When tetragonal Ag2CuAl9 (P4/mmm, #123) (+2.4% equibiaxial strain in (001), other strain components zero) is calculated with r2SCAN meta-GGA, the average nearest-neighbor distance ⟨dNN⟩ is 2.831 Å, the shortest Ag–neighbor distance in the first coordination shell is 2.885 Å and the d_max from Ag to its first coordination shell is 2.895 Å. When hexagonal NbP (P-6m2, #187) (in the MoP lattice) is calculated with DFT (PBEsol), the average nearest-neighbor distance ⟨dNN⟩ is 2.439 Å and the mean Nb-site bond distance (CN = 6) is 2.439 Å. We ran DFT (PBEsol) on monoclinic Be4HfTi3Si4 (P2/m, #10) (sheared by +4.5% between the [010] and [001] axes) and found that its average nearest-neighbor distance ⟨dNN⟩ is 2.281 Å, its shortest Si–neighbor distance in the first coordination shell is 2.097 Å and its d_max from Si to its first coordination shell is 2.139 Å. We ran DFT (PBEsol) on rhombohedral In3AlP4 (R3m, #160) (+2% equibiaxial strain in (0001), other strain components zero) and found that its average nearest-neighbor distance ⟨dNN⟩ is 2.504 Å, its shortest P–neighbor distance in the first coordination shell is 2.373 Å and its d_max from P to its first coordination shell is 2.577 Å. When orthorhombic Li5CdAg6Sn4 (Fmm2, #42) (under uniaxial strain of -3% in the [001] direction, other dimensions fixed) is calculated with DFT (PBE), the average nearest-neighbor distance ⟨dNN⟩ is 2.886 Å, the shortest Ag–neighbor distance in the first coordination shell is 2.869 Å and the d_max from Ag to its first coordination shell is 3.061 Å. We ran DFT (PBEsol) on monoclinic WVSn2S8 (C2/m, #12) (under uniaxial strain of +1.5% in the [010] direction, other dimensions fixed) and found that its average nearest-neighbor distance ⟨dNN⟩ is 2.396 Å, its shortest Sn–neighbor distance in the first coordination shell is 2.605 Å and its d_max from Sn to its first coordination shell is 2.650 Å. We ran DFT-LDA on Cs2PbCdBr6 (Pmm2) (on the lattice of Cs2PbZnBr6) and found that its average nearest-neighbor distance ⟨dNN⟩ is 2.865 Å and its mean Cd-site bond distance (CN = 3) is 2.528 Å. We ran DFT (PBEsol) on tetragonal PtPd (P4/mmm, #123) (in the FePd lattice) and found that its average nearest-neighbor distance ⟨dNN⟩ is 2.650 Å and its mean Pt-site bond distance (CN = 12) is 2.657 Å. We ran DFT (PBE) on B2 MgAg (Pm-3m, #221) (under uniaxial strain of +3% in the [110] direction, other dimensions fixed) and found that its average nearest-neighbor distance ⟨dNN⟩ is 2.887 Å, its shortest Mg–neighbor distance in the first coordination shell is 2.887 Å and its d_max from Mg to its first coordination shell is 2.945 Å. We ran DFT (PBE) on alpha-Zr (P63/mmc) (+2.25% shear strain between [0001] and [1-100]) and found that its average nearest-neighbor distance ⟨dNN⟩ is 3.156 Å, its shortest Zr–neighbor distance in the first coordination shell is 3.156 Å and its d_max from Zr to its first coordination shell is 3.233 Å. When melilite-type Ba2CoSi2O7 (sheared by +3% between the [110] and [001] axes) is calculated with DFT (PBEsol), the average nearest-neighbor distance ⟨dNN⟩ is 1.831 Å, the shortest Si–neighbor distance in the first coordination shell is 1.612 Å and the d_max from Si to its first coordination shell is 1.680 Å. We ran DFT (PBEsol) on orthorhombic CuInAsCl (I2_12_12_1, #24) (+3.6% equibiaxial strain in (001), other strain components zero) and found that its average nearest-neighbor distance ⟨dNN⟩ is 2.463 Å, its shortest Cu–neighbor distance in the first coordination shell is 2.348 Å and its d_max from Cu to its first coordination shell is 2.540 Å. We ran rev-vdW-DF2 on monoclinic Pb5Ge3O8 (Cm, #8) (-3% equibiaxial strain in (010), other strain components zero) and found that its average nearest-neighbor distance ⟨dNN⟩ is 2.110 Å, its shortest Ge–neighbor distance in the first coordination shell is 1.896 Å and its d_max from Ge to its first coordination shell is 1.976 Å. When WReO6 (P4/mmm) (on the lattice of WMoO6) is calculated with DFT (PBEsol), the average nearest-neighbor distance ⟨dNN⟩ is 1.892 Å and the mean Re-site bond distance (CN = 6) is 1.893 Å. We ran DFT (PBEsol) on tetragonal HgZn3S4 (P-4m2, #115) (+2.4% equibiaxial strain in (001), other strain components zero) and found that its average nearest-neighbor distance ⟨dNN⟩ is 2.389 Å, its shortest S–neighbor distance in the first coordination shell is 2.361 Å and its d_max from S to its first coordination shell is 2.557 Å. When monoclinic Si6Ge5Sn (Cm, #8) (sheared by +1.5% between the [010] and [100] axes) is calculated with DFT (PBE), the average nearest-neighbor distance ⟨dNN⟩ is 2.413 Å, the shortest Sn–neighbor distance in the first coordination shell is 2.547 Å and the d_max from Sn to its first coordination shell is 2.642 Å.